{"compound": "a single Ni adatom on Mo(110) under 1.5% of biaxial tension", "method": "r²SCAN+rVV10", "adatom–Mo bond length (shortest) at the lowest-barrier diffusion transition state [angstrom]": 2.33, "height h at the TS of the most favorable hop, above the top atom of the clean surface [angstrom]": 1.79, "QTAIM (Bader) charge at the saddle point of the lowest-barrier hop [e]": -0.38, "magnitude of the adatom's Hirshfeld spin moment at the transition state of the lowest-barrier hop [μ_B]": 0.00}